Simulation summary

Ag3IF3 (space group C2/m) by r2SCAN meta-GGA => colour CIELAB (L*) 53, colour CIELAB (a*) 17, colour CIELAB (b*) 40, colour CIELAB (C*) 43
La2Zn4Ga3Si (space group P-4m2) by r2SCAN meta-GGA => colour CIELAB (L*) 81, colour CIELAB (a*) 0.00, colour CIELAB (b*) 1, colour CIELAB (C*) 1